Computed values

Task: estimate the PBEsol result for a thin film exposing the (110) face of BN (~9 Å thick, outermost B replaced by In).
Answer: electron work function 4.2 eV

Task: estimate the PBE result for a (001)-oriented MoW2Si6 surface in C222 (film thickness 13.2 Å).
Answer: electron work function 4.4 eV

Task: estimate the PBEsol result for a (101)-oriented CuO surface in P42/mmc (film thickness 5.0 Å).
Answer: electron work function 5.6 eV
Measurements on CuO (tenorite, C2/c) find a work function of 5.3 eV.

Q: What does r2SCAN give for a (001)-oriented TiSe surface in Pnma (film thickness 6.2 Å)?
A: The electron work function is 4.0 eV.

Task: estimate the PBE result for the (0001) surface of TaGeSi in P3212 (11.2 Å film).
Answer: electron work function 4.3 eV

Task: estimate the r2SCAN result for a (001)-oriented Ta2HfSi6 surface in C222 (film thickness 13.3 Å).
Answer: electron work function 4.2 eV

Q: What does PBEsol give for a (100)-oriented FeNi3 surface in I4/mmm (film thickness 7.0 Å)?
A: The electron work function is 4.8 eV.

Q: What does r2SCAN give for a (0001)-oriented hcp Ni surface in P63/mmc (film thickness 14.1 Å)?
A: The electron work function is 5.0 eV.
When Ni (phase not stated) is measured, the work function is 5.22 eV (one particular crystal face).

Q: What does vdW-DF give for a (001)-oriented PdSi surface in Pmmn (film thickness 10.0 Å)?
A: The electron work function is 3.9 eV.

Q: What does LDA give for a (101)-oriented Mn2CsP2 surface in I4/mmm (film thickness 10.9 Å)?
A: The electron work function is 3.8 eV.

Q: What does PBEsol give for a 2D slab of Ge2TeSSe2?
A: The electron work function is 5.3 eV.

Task: estimate the PBE result for a (110)-oriented CoAl2Ru surface in Fm-3m (film thickness 6.2 Å).
Answer: electron work function 4.9 eV

Q: What does PBE give for hafnium-site indium in a sheet of TiHfS2Se2 (In doping level: 25%)?
A: The electron work function is 5.8 eV.

Q: What does LDA give for the (11-20) surface of LiBiO3 in R-3c (10.9 Å film)?
A: The electron work function is 7.5 eV.

Q: What does PBEsol give for a thin film exposing the (001) face of CeTe (~12 Å thick, outermost Te replaced by P)?
A: The electron work function is 3.0 eV.

Q: What does PBE give for a (10-10)-oriented hcp Ti surface (film thickness 10.2 Å)?
A: The electron work function is 3.9 eV.
Experiment gives Ti (P63/mmc) a work function of 4.09 eV (thermionic emission).

Q: What does r2SCAN give for the (100) surface of VIr3 in I4/mmm (5.7 Å film)?
A: The electron work function is 5.1 eV.

Task: estimate the r2SCAN result for a thin film exposing the (001) face of Bi2Ca (~9 Å thick, outermost Ca replaced by La).
Answer: electron work function 3.5 eV

Q: What does LDA give for a (010)-oriented ordered NiGe0.5Si0.5 surface in P21/m (film thickness 10.1 Å)?
A: The electron work function is 4.7 eV.

Task: estimate the PBEsol result for a (010)-oriented WVSi4 surface in Cmmm (film thickness 15.6 Å).
Answer: electron work function 4.4 eV

Task: estimate the AM05 result for a thin film exposing the (100) face of VO2 (~9 Å thick, outermost O replaced by S).
Answer: electron work function 5.7 eV

Task: estimate the RPBE result for the (11-20) surface of CoNiCu in P3m1 (3.7 Å film).
Answer: electron work function 4.0 eV

Task: estimate the PBE result for a (100)-oriented Mo2W2Nb surface in C2/m (film thickness 6.5 Å).
Answer: electron work function 4.3 eV

Q: What does PBE give for the (001) surface of Ti3Sn in Cmcm (7.1 Å film)?
A: The electron work function is 4.2 eV.

Task: estimate the PBE result for a (0001)-oriented 4H-Ge surface (20.0-Å-thick slab passivated with hydrogen).
Answer: electron work function 4.3 eV

Q: What does PBE give for a (11-20)-oriented LaLi4Rb surface in P6/mmm (film thickness 7.8 Å)?
A: The electron work function is 2.7 eV.

Task: estimate the PBE result for the (111) surface of L12 Fe3Pt in Pm-3m (8.5 Å film).
Answer: electron work function 4.7 eV

Q: What does PBE give for the (0001) surface of hexagonal WSi2 in P6222 (13.3 Å film)?
A: The electron work function is 4.3 eV.
Experimentally, WSi2 (I4/mmm) has a work function of 4.7 eV (300 K).

Task: estimate the LDA result for the (100) surface of Ca2Au2Pb in P4/mbm (11.9 Å film).
Answer: electron work function 2.8 eV

Q: What does AM05 give for the (010) surface of NiSi in Pmmn (4.9 Å film)?
A: The electron work function is 4.4 eV.
In experiments on NiSi (Pnma), the work function is 4.7 eV.

Task: estimate the PBEsol result for a (100)-oriented NiPtSi2 surface in Pmn21 (film thickness 3.5 Å).
Answer: electron work function 4.7 eV

Q: What does LDA give for a (010)-oriented Nb2TiCN2 surface in Imm2 (film thickness 8.7 Å)?
A: The electron work function is 3.4 eV.